Within ωB97M-V//ωB97X-D3(BJ), gaseous AlMe3(AsH3) (name: (arsine)trimethylaluminium) (remark: not checked against measurements) is found to have a first vertical ionization energy of 9.23 eV, a first adiabatic ionization energy of 8.25 eV, an AEA to a weakly bound anionic complex of fragments of 0.42 eV and a vertical detachment energy (VDE) of the anion as a loosely bound fragment complex of 2.73 eV.
Within PBE0-D3(BJ)//ωB97X-D3(BJ), gaseous Sb(NH2)2 (name: diamidoantimony) (remark: not checked against measurements) is found to have a first vertical ionization energy of 6.92 eV, a first adiabatic ionization energy of 6.45 eV, an electron affinity (vertical) of 0.28 eV, an EA_ad of 0.84 eV and a vertical photodetachment energy of the anion of 1.05 eV.
gaseous AlMe(iPr) (name: isopropyl(methyl)aluminium) was studied in CCSD(T)//ωB97X-D3(BJ) (remark: not checked against measurements), where its first vertical ionization energy equals 6.81 eV, its electron affinity (vertical) equals 0.76 eV, its EA_ad equals 1.07 eV and its vertical photodetachment energy of the anion equals 1.28 eV.
gaseous GeH(SiH3) (name: hydrido(silyl)germanium) was studied in B2GP-PLYP-D3(BJ)//ωB97X-D3(BJ), where its first vertical ionization energy equals 8.71 eV.
gaseous Ti(NH2)2(NMe2) (name: diamido(dimethylamido)titanium) was studied in ωB97M-V//ωB97X-D3(BJ) (remark: not checked against measurements), where its first vertical ionization energy equals 6.34 eV and its first adiabatic ionization energy equals 6.17 eV.
gaseous SiMe2F(NHSiMe3) (name: fluorodimethyl(trimethylsilylamino)silane) was studied in PBE0-D3(BJ)//ωB97X-D3(BJ) (remark: not checked against measurements), where its first vertical ionization energy equals 9.04 eV and its first adiabatic ionization energy equals 8.36 eV.
gaseous V(SiH3)3 (name: tris(silyl)vanadium) was studied in PBE0-D3(BJ)//ωB97X-D3(BJ) (remark: not checked against measurements), where its first vertical ionization energy equals 7.01 eV, its adiabatic ionisation energy to the rearranged cation equals 5.63 eV, its electron affinity (vertical) equals 1.13 eV, its EA_ad equals 2.63 eV and its vertical photodetachment energy of the anion equals 3.19 eV.
gaseous SeO2F (name: fluorodioxoselenium) was studied in CCSD(T)//ωB97X-D3(BJ) (remark: not checked against measurements), where its first vertical ionization energy equals 12.09 eV, its adiabatic ionisation energy to the rearranged cation equals 10.76 eV, its electron affinity (vertical) equals 4.03 eV and its vertical photodetachment energy of the anion equals 4.68 eV.